First-principles data

According to RPBE//r²SCAN+rVV10, the etch step (*O)3SiH + H2O(g) → (*O)2SiH(OH) + *OH (H2O breaking the Si-O back bond) on α-cristobalite SiO2(101) with 4.9 Si-H per 100 Å² (supercell cross-section 1.63 nm²) (remark: not checked against measurements) has an adsorption energy before reaction (negative if bound) of 0.09 eV, a reaction energy (from the separated reactants to the product) of 0.98 eV and a reaction energy (from the separated reactants to the product, at the best site found) of 0.34 eV.